Calculated properties

formula; space group; case; theory; remark; result; experiment
ScRh2CuB; P4/mmm; -; r2SCAN; -; density of states within about 0.2 eV of the Fermi energy 0.309 states/eV per atom; -
WSnS2Se2; P-3m1; -; HSE06; -; density of states within about 0.2 eV of the Fermi energy 0.166 states/eV per atom; -
Co2Al3; P-3m1; in the unit cell of Co2Ga3; OFR2; -; density of states within about 0.2 eV of the Fermi energy 0.778 states/eV per atom; -
Sc3Cu2Zn; P4/mmm; -; r2SCAN; -; density of states within about 0.2 eV of the Fermi energy 0.625 states/eV per atom; -
UPt2Sn; P6_3/mmc; +2.4% biaxial strain parallel to (0001); PBEsol+SOC; doubtful; "density of states within about 0.2 eV of the Fermi energy 1.734 states/eV per atom; maximum spin magnetic moment on a single atom 0.193 μB; maximum absolute site-resolved orbital moment m_orb 0.140 μB"; -
MoRu6Co3; P3m1; +3% biaxial strain in the (10-10) plane, other dimensions held; HSE06; -; "density of states within about 0.2 eV of the Fermi energy 0.554 states/eV per atom; spin polarisation near the Fermi level 5.87 %; maximum spin magnetic moment on a single atom 2.352 μB"; -
Ti4GaSn; P-6m2; -; HSE06; -; density of states within about 0.2 eV of the Fermi energy 0.517 states/eV per atom; -
Ti3Cu2In3; P-62m; -0.8% biaxial strain parallel to (0001); r2SCAN; -; "density of states within about 0.2 eV of the Fermi energy 0.575 states/eV per atom; spin polarisation near the Fermi level -61.90 %; maximum spin magnetic moment on a single atom 0.276 μB; strain-induced change in total energy 1.111 meV per atom; mean in-plane stress σ∥ (positive = tensile) -1.462 GPa"; -
Sr2In6Cd; P-3m1; -; r2SCAN+rVV10+SOC; -; density of states within about 0.2 eV of the Fermi energy 0.405 states/eV per atom; -
In2CO; R-3m; -; r2SCAN; -; density of states within about 0.2 eV of the Fermi energy 0.098 states/eV per atom; -
UGeSe; I4/mmm; +1% axial strain in the [001] direction; PBEsol; -; "density of states within about 0.2 eV of the Fermi energy 1.739 states/eV per atom; spin polarisation near the Fermi level 74.15 %; maximum spin magnetic moment on a single atom 1.669 μB; strain-induced change in total energy 0.616 meV per atom; uniaxial stress (tension positive) 1.045 GPa"; unstrained UGeSe (UGeTe type, I4/mmm): ordered moment 0.3 μB (for U)
Pd4NiCuSn2; Pmmm; +4.5% shear deformation between [010] and [001]; MS-PBEl; -; density of states within about 0.2 eV of the Fermi energy 0.393 states/eV per atom; -